First-principles data

## LaAs₂P₃ (P2₁/m, #11), Se_P defect, 2e (0.28, 0.25, 0.93), under optimal growth conditions for forming this defect
r2SCAN with HSE06 band edges results
remark: further charges may be stable
formation energy with Fermi level at valence band top (charge +1): 1.85 eV
formation energy with Fermi level at valence band top (charge -1): 1.92 eV

## V6PtGa (Pm-3)
r²SCAN results
magnetic moment: 0.00 μB/atom

## breyite (CaSiO₃) (P1̄, #2), neutral Vac_Si defect, 2i site at (0.27, 0.77, 0.98), Si-rich conditions
r²SCAN results
unrelaxed formation energy: 15.64 eV
change of net moment: 2 μB

## β-Si₃N₄, (B_Si + Oᵢ) complex
HSE06 results
remark: the host may rearrange around B_Si–O_i(-3); B_Si–O_i can rearrange into a lower defect
metastable transition level above valence band (-2/-3): 2.26 eV
metastable transition level below conduction band (-2/-3): 3.52 eV